PBEsol run on Pd3Ag2Cu2 in C2/m finished: cell volume per atom = 14 Å3/atom
OFR2 run on AgCu2Zn in P4/mmm finished: cell volume per atom = 13 Å3/atom